Simulation summary

Compound	Space group	System	Theory	Remark	Result	measured
AlN	F-43m	-	PET-MAD-S 1.6+D3(BJ) (machine-learned potential)	-	energy relative to wurtzite 12.65 meV per atom	-
PtNi3Al4	Pm, no. 6	+3% uniaxial strain along [010]	PBEsol	-	longest Al bond length in the first coordination shell 2.957 Å; mean ε_trans -0.851 %	-
NaScHf2O6	Pmm2	at 1.5 GPa	PBEsol	-	relative change in volume ΔV/V0 -1.041 %	-
CoNi3Si8	Cmmm	+3% uniaxial strain along [001]	vdW-DF	-	electronic DOS in a window of about ±0.4 eV centered on the Fermi energy 0.221 states/eV per atom	-
GeBi2Te4	R3m	-	rev-vdW-DF2	-	unit cell dimension a 4.354 Å; unit-cell parameter c 41.66 Å; crystallographic density Dx 7.289 g cm⁻³; mean NN distance 3.041 Å	GeBi2Te4 (trigonal, R-3m): density 7.512 g/cm³ (X-ray density)
ordered ZrS1.5Se0.5	P3m1, no. 156	-	PBE	-	hole eff. mass (directional harmonic avg.) 0.293 m₀	-
ordered In0.75Al0.25P	R3m, no. 160	-2% biaxial strain in the (0001) plane	PBEsol	-	strain along the (0001) plane normal 1.226 %	-
MoRu	P-6m2	-3.6% biaxial strain in the (0001) plane	MACE-MPA-0 (machine-learned potential)	without LO-TO splitting	highest optical phonon frequency at Γ 155 cm^-1	-
HfTiRu2O8	P2/m, no. 10	-	PBE	-	formation energy -2.04 eV/atom	-
TiTaC	R3m, no. 160	-	PBE	-	electronic DOS in a window of about ±0.2 eV centered on the Fermi energy 0.670 states/eV per atom; mean Fermi speed 3.610 10⁵ m/s	-
Fe2Pt3	R-3m, no. 166	spins ferromagnetic	r2SCAN+rVV10	-	calculated E_gap 0.00 eV	-
Li2TaOsO6	R3, no. 146	-	MACE-MPA-0 (machine-learned potential)	-	formation energy -2.13 eV/atom	-
TaWCN	R3m, no. 160	-1.5% uniaxial strain along [0001]	PBEsol	-	electronic DOS in a window of about ±0.2 eV centered on the Fermi energy 0.328 states/eV per atom; mean Fermi speed 6.605 10⁵ m/s; E(ε) − E(0) 2.463 meV per atom; uniaxial stress σ (positive in tension) -4.823 GPa	-
1T-HfSe2	P-3m1	-1.5% biaxial strain in the (0001) plane	CHGNet 0.3.0+D3(BJ) (machine-learned potential)	-	E(ε) − E(0) 2.188 meV per atom; mean biaxial stress (tension positive) -0.946 GPa	-
ordered ZnS0.5Se0.5	P-4m2, no. 115	-0.8% biaxial strain in the (001) plane	PBEsol	-	static εr 9.6	-
SiO2	P6222	-	r²SCAN	-	relative energy vs. the P6422 polymorph 0.00 meV per atom	-
In2GaAs3	Imm2	-	PBEsol	without LO-TO splitting	highest optical phonon frequency at Γ 248 cm^-1	-
ScYAl2O6	P-3m1, no. 164	at 10 GPa	HSE06	-	calculated E_gap 5.84 eV	-
Ca3CS	Pm-3m, no. 221	-	PET-OMat-S (machine-learned potential)	-	volume per atom 23.7 Å^3/atom	-
BaAlGe	P-6m2, no. 187	-	r²SCAN	-	Debye characteristic temperature from elastic data 307.6 K	-
Sr2TiN2Br2	I4/mmm, no. 139	at 10 GPa	PBEsol	-	calculated lowest direct bandgap 0.383 eV	-
InGaAl2O6	R3, no. 146	at 2.5 GPa	PBEsol	-	volume per atom 9.7 Å^3/atom	-
Cs2PtH6	Fm-3m	-	MACE-MPA-0 (machine-learned potential)	-	modulus of rigidity (Hill average) 7.94 GPa; Young's modulus (Voigt–Reuss–Hill average) 20.76 GPa; C11 29.23 GPa; C12 12.36 GPa; C44 7.62 GPa; νH 0.308	-
Ga3SbN4	Cm	-	MACE-MPA-0 (machine-learned potential)	-	volume per atom 13.4 Å^3/atom	-